First-principles data

Within r²SCAN+D3(BJ), TaWSe3S [Pm] (+0.75% biaxial strain in the (001) plane) is found to have a volume of 20.7 Å³/atom. Within PBEsol, MgCdZnTeO6 [R3] is found to have a mean electron effective mass of 0.25 m_e. MgHgS₂ [P3m1] was studied in LDA+SOC (remark: without LO-TO splitting), where its highest zone-center phonon frequency equals 360 cm-1. Within PBEsol, CaMgIn₄O₈ [Pm] (remark: doubtful: the cell and its end members may not have kept one structure) is found to have an energy of mixing from CaIn2O4 and MgIn2O4 in the P21/m structure of 40.57 meV/atom. Cs₂SiH₆ [Fm3̄m] was studied in r²SCAN, where its volume equals 17.2 Å³/atom. Sr₂PtCuAs₂ [P6̄m2] was studied in HSE06, where its volume equals 23.2 Å³/atom. Within LDA, wurtzite BP is found to have an energy relative to the zinc blende structure of 9.98 meV/atom. Within PBEsol, MgCd₂S₃ [P3̄m1] is found to have a volume of 19.0 Å³/atom. Ti6SeO5 [P-62m] (+2% biaxial strain in the (10-10) plane, other dimensions held) was studied in GFN1-xTB (tight binding), where its lowest optical phonon at the zone centre (negative if imaginary) equals -146.9 cm⁻¹. CaMgSF₂ [P4mm] was studied in PET-MAD-S 1.6 (machine-learned potential), where its volume equals 16.1 Å³/atom. Within LDA, Cd₂Y [Fd3̄m] is found to have a bulk modulus of 79 GPa. CsK₂Br₃ [Immm] was studied in revM06, where its theoretical band gap equals 6.72 eV.